Computed values

Al7GaTe3Se3S2 (Pm) by r2SCAN+D3(BJ) → direction-averaged hole mass mh (harmonic mean) 0.345 m0, mixing energy relative to Ga8Te3Se3S2 and Al8Te3Se3S2 in the Pm structure -6.900 meV/atom
3R-MoSe2 (R3m), ultrathin sheet, number of layers: 4 by rVV10 → direction-averaged hole mass mh (harmonic mean) 0.887 m0
NaLiTaNbO6 (R3) by WC → direction-averaged hole mass mh (harmonic mean) 2.466 m0
SnSSe (P3m1), ultrathin sheet, 1-layer by DFT-LDA → direction-averaged hole mass mh (harmonic mean) 0.332 m0
K2La2ZrSn3O12 (I4mm) by GGA-PBE (remark: doubtful) → direction-averaged hole mass mh (harmonic mean) 1.971 m0
HfSn4S10 (C2/m) by r2SCAN+rVV10 → direction-averaged hole mass mh (harmonic mean) 0.539 m0
TiSiC2 (P3m1) by DFT-LDA → direction-averaged hole mass mh (harmonic mean) 0.313 m0
Ge4HfSn2SiO16 (P1) by r²SCAN (remark: doubtful) → direction-averaged hole mass mh (harmonic mean) 4.645 m0
ordered Si0.5Ge2.5N4 (R-3m) by GGA-PBE → direction-averaged hole mass mh (harmonic mean) 0.776 m0
Li2Ga2S3O (Pc) by GGA-PBEsol (remark: doubtful) → direction-averaged hole mass mh (harmonic mean) 1.701 m0
Sn3S2Se4 (Cm), ultrathin sheet, 1-layer by PBE+D3(BJ) (remark: doubtful) → direction-averaged hole mass mh (harmonic mean) 0.423 m0
GaAl3As3Sb (Cm) by GGA-PBEsol → direction-averaged hole mass mh (harmonic mean) 0.186 m0
ScInGa2O6 (R3) by r²SCAN (remark: doubtful) → direction-averaged hole mass mh (harmonic mean) 1.954 m0
Mg4AsBr4Cl (P-6) by r²SCAN → direction-averaged hole mass mh (harmonic mean) 2.138 m0, Voigt–Reuss–Hill shear modulus 11.10 GPa, VRH Young's modulus 29.89 GPa, mixing energy relative to Mg4AsCl5 and Mg4AsBr5 in the P-62m structure -2.639 meV/atom, ν_VRH 0.347
In5GaAs2P4 (Pm) by WC → direction-averaged hole mass mh (harmonic mean) 0.091 m0
Cs4CaPbSn2Br12 (I4/mmm) by GGA-PBE → direction-averaged hole mass mh (harmonic mean) 0.176 m0